Calculated properties

With optB86b-vdW on r²SCAN geometries, we obtain for vacancy-mediated migration of Co in HfC (hafnium monocarbide) (Fm-3m) (substitutional on the Hf site, paired with V_Hf) (remark: not checked against measurements; a lower path may be missing; activation energies built on it missed their lab check) an Em (3D) of 4.11 eV and a highest transition-state energy among the impurity hops, referenced to the ground-state impurity–vacancy complex of 3.05 eV.
Calculations on aqueous HO2⁻ oxidizing the Si-Si bond of the silicon model cluster SiH3-SiH3 (4 extra explicit H2O, [etchant] = 1 M, multistep oxidation pathway) with LC-ωPBE-D3(BJ)/SMD//B3LYP-D4 (remark: this method missed its lab check) yield a maximum Gibbs energy rise from the reactants or any minimum to a later transition state at 25 °C of 87.6 kJ mol⁻¹ and a log10 of the pseudo-first-order Eyring rate constant per bond in s⁻¹ at 25 °C and 1 mol/L etchant of -2.6.
Calculations on the band of the symmetric Ru-C stretch of CH3 bonded to three Ru (one mode per cell) at the reacting site after the step AlMe2(OiPr) → AlMe(OiPr)* + Me* on bare Ru(0001) (1.0 nm² cell) with GGA-PBEsol (remark: such values missed their lab check in r2SCAN+rVV10; the product may have lower forms) yield a harmonic normal-mode frequency of 428 cm^-1.
With LAK with a full core hole on r²SCAN geometries, we obtain for an O atom (neighbours Ga at 1.87 Å (which has 4 O), Zn at 2.00 Å (4 O), In at 2.04 Å (4 O); 2.48 Å from the defect) at an O vacancy (charge +2; the missing O was bonded to 1 In, 1 Ga and 1 Zn; nearest metals In at 2.2 Å, Ga at 2.3 Å, Zn at 2.4 Å, Zn at 3.2 Å and Zn at 3.3 Å) in amorphous In-Ga-Zn-O (In:Ga:Zn = 1:1:2) (remark: such values missed their lab check; a learned potential made the glass) an O K-edge absorption onset shift relative to the same atom without the defect of -1.41 eV and an O K-edge absorption centroid shift relative to the same atom without the defect of -0.28 eV.
Calculations on N on Ge's site next to interstitial O in diamond-cubic Ge (Fd-3m) (at the measured lattice, charge 0, C1 symmetry, local vibrational mode: the highest of 4, an asymmetric Ge-O-Ge stretch) with HSE (remark: the cell may be too small) yield a vibrational wavenumber in the harmonic approximation using a cell with 64 sites and a single k point of 867 cm^-1.
Calculations on the gas-phase silylation Ti(CH3)2Cp2 + Si2H6 → Ti(SiH3)(CH3)Cp2 + SiH3CH3 with ωB97X-D3(BJ) yield a 298 K reaction entropy at 1 bar of -4.8 J/(mol K) and a zero-point energy correction to the reaction enthalpy of 4.4 kJ mol⁻¹.
With r²SCAN+rVV10, we obtain for the reaction MeOH → OMe* + H* (dissociative adsorption) on bare WO3(001) in the monoclinic phase (in-plane supercell area 1.08 nm²) a zero-point energy correction to the adsorption energy before reaction of 0.09 eV and a zero-point vibrational energy (ZPVE) correction to the reaction energy of the product relative to the separated reactants of 0.05 eV.
Calculations on La on Ta's site in amorphous TaB2 (mean over sites) with r²SCAN (remark: not checked against measurements; a learned potential made the glass; some hops differ from the host atom's; only 2 sites gave a value; sites were chosen for an easy hop of the host's atom) yield an energy gained on bringing a Ta vacancy from far away to a neighbouring site of 0.68 eV.
With HSE, we obtain for Al_Ga-Mn_Ga in GaN (gallium(III) nitride) (charge +1, spin 3/2, about C1 symmetry, nucleus: Ga with 4 N at 1.94 to 2.00 Å, 3.2 Å from the atom with the most spin) (remark: the isotropic part lacks core polarization) a gallium-69 hyperfine parameter along the principal axis of weakest coupling of 24.9 MHz, a ⁶⁹Ga principal hyperfine coupling constant (second largest in magnitude) of 25.2 MHz and a largest-magnitude principal value of the ⁶⁹Ga hyperfine tensor of 29.1 MHz.
Calculations on a Zn atom (bonded to 4 O; 3.23 Å from the defect) at an O vacancy (charge 0; the missing O was bonded to 2 Ga and 1 Zn; nearest metals Ga at 1.4 Å, Zn at 1.8 Å, Ga at 2.0 Å, Zn at 3.1 Å and Zn at 3.2 Å) in amorphous ternary oxide containing gallium and zinc in a mole ratio of 1 to 1 with LAK on r²SCAN geometries (remark: such values missed their lab check; a learned potential made the glass) yield an electric quadrupole interaction constant C_Q(⁶⁷Zn) of -20.3 MHz.
Calculations on Be_C in 4H-silicon carbide (P6_3mc) (4H polytype, charge +3, spin 1/2, on the quasi-cubic site of C, about C1 symmetry, nucleus: Si with 3 C at 1.84 to 1.93 Å and 1 Be at 2.37 Å, 3.15 Å from the atom with the most spin) with r²SCAN on HSE06 geometries yield an atomic spin population (Voronoi partitioning) of 0.095 electrons.
With HISS, we obtain for Mg_Al-V_Al in AlN (aluminum nitride) (M_tot = 3 μ_B at q = -1, M_tot = 2 μ_B at q = -2) (remark: the spin is unsure; the pair isn't bound at some charges; such values missed their lab check) a Franck–Condon energy EFC in final charge state -1, from the ground-state geometry of initial charge state -2 of 0.80 eV, a S (q = -1, from the q = -2 geometry) of 12, an effective vibrational energy ħΩ of the charge -1 state along the -1/-2 configuration coordinate of 60 meV, a Franck–Condon energy EFC in final charge state -2, from the ground-state geometry of initial charge state -1 of 0.85 eV, a S (q = -2, from the q = -1 geometry) of 12 and an effective vibrational energy ħΩ of the charge -2 state along the -1/-2 configuration coordinate of 63 meV.
With HSE06 at r²SCAN's lattice, we obtain for Si_Y-V_O in C-type yttria (charge +1, C1 symmetry, local vibrational mode: the 2nd highest of 3) (remark: its lab check passed, but had no case like this) a mode frequency (harmonic) of 684 cm^-1.
With harmonic transition-state theory on r²SCAN+rVV10//rev-vdW-DF2, we obtain for the reaction MoH2Cp2* + O* → MoH2(Cp)* + cyclo[CH(O)CHCHCHCH]* on Mo(321) (remark: the same calculation in rev-vdW-DF2 missed its lab check on barriers; the path's real top is probably higher; only an estimate, as no saddle converged) a lg(k_rev/s⁻¹) at 300 °C, site-normalised, unit coverages of -6.2.
Calculations on F_O-Y_Hf in ordered Hf0.5Zr0.5O2 (Pc) (polar orthorhombic phase, Hf and Zr in alternate (001) planes, charge +1, spin 1/2, on the O site with 2 Hf and 1 Zr at a mean 2.11 Å, about C1 symmetry, nucleus: Zr with 7 O at 2.05 to 2.24 Å, 2.17 Å from the atom with the most spin) with r²SCAN on HSE06 geometries (remark: a lower, rearranged state exists; the isotropic part is numerically unsure by about 3 MHz; the isotropic part lacks core polarization; in a test radical the isotropic part was over 25% off the all-electron value) yield an isotropic hyperfine parameter a for zirconium-91 of 10.8 MHz.
With r²SCAN, we obtain for the recoil ejection of Hf from the surface of pristine (-111) facet of m-HfO2 (50° off-normal (outward) kick at a random open azimuth on the Hf atom 0.91 Å under the highest atom, 6-fold Hf-O bonded to the surface, 1.31 nm² surface cell at 0 K) (remark: not checked against measurements) a vertical dissociation energy for removing a neutral hafnium atom at fixed geometry of 24.62 eV.